Calculated properties

Compound & Space group & Case & Theory & Remark & Substitution energy [eV] \\
\hline
Ga$_2$Y$_2$Se & R-3m, No. 166 & substitutional sulfur on the selenium site, 1 out of 7 & r2SCAN+SOC & doubtful: it includes the strain energy of another functional's geometry & -0.29 \\
Y2PtAl6Ge4 & R-3m & Zn substituting for Ge (7-fold site), 1 in 16 & hybrid DFT (HSE06) & doubtful: it includes the strain energy of another functional's geometry & 1.08 \\
Al$_2$Fe$_3$Si$_3$ & P-1, No. 2 & substitutional zinc on the aluminum site (15-fold site), 1 out of 8 & DFT-LDA & doubtful: it includes the strain energy of another functional's geometry & 0.88 \\
cubic double perovskite strontium aluminum niobate & - & substitutional zinc on the aluminum site, 1 out of 4 & MACE-MPA-0+D3(BJ) (machine-learned potential) & - & 5.43 \\